Calculated properties

Compound  Case  Method  Ir Bader charge (ground state) [e]  Final-state Bader charge of Ir, including the core-hole charge [e]
clean (111) surface of iridium  surface Ir atom (bonded to 9 Ir, and to O of the adsorbate; 0.1 Å above the adsorbate-free surface's top heavy atom) beside intact adsorbed tBuOH, adsorbed at an areal density of 0.98/nm²  r2SCAN on r2SCAN+rVV10 geometries  0.12  -0.04